Ta₃NbPt₄Si₄ (Pm) / r2SCAN / average DOS within approximately ±0.4 eV of the Fermi level 0.493 states/eV per atom / energy of mixing ΔE_mix (reference states: NbPtSi and TaPtSi, both in space group Pnma) -1.368 meV atom⁻¹
Se (Cmcm), (010) surface, 7.8 Å film / HSEsol / theoretical bandgap energy 0.0 eV [measured: bulk Se (grey selenium): band gap 1.8 eV (300 K)]
Fe3Pt5CoNi (Pm) / EAM (force field) / shear sound speed (polycrystalline) 1.880 km/s / elastic Debye temperature θ_D 270.1 K
TaCuGa₂ (P4/mmm) / optPBE-vdW / average DOS within approximately ±0.4 eV of the Fermi level 0.238 states/eV per atom
TiIr₂ (100) surface (Cmmm), slab thickness = 7.7 Å / vdW-DF / work function Φ 4.2 eV
CdHg₂SeO₆ (100) surface (P-1), slab thickness = 11.9 Å / mBEEF / ionization energy 7.4 eV
SrNiGe₃ (I4mm) / r2SCAN / average DOS within approximately ±0.4 eV of the Fermi level 0.324 states/eV per atom
Cs₂CaZn₂Se₂S₂ (C2/m) / HSE06 / formation energy per atom -1.4 eV per atom
MgCuSb (10-10) surface (P6₃mc), slab thickness = 3.7 Å / r2SCAN / work function Φ 4.5 eV
Ti₅NbAl₆ (Immm) / PET-OMat-S (machine-learned potential) / volume per atom 16 Å^3/atom
Hg2SnSiAs4 (I-4), (100) surface, 12.0 Å film / PBEsol / theoretical E_g (direct) 0.657 eV
SnSi₄C₂Ge₃ (Cm), neutral germanium antisite on the carbon site, 30-site supercell, all Δμ = 0 relative to the elemental phases / PET-OMat-S (machine-learned potential) / formation energy E_f -0.5 eV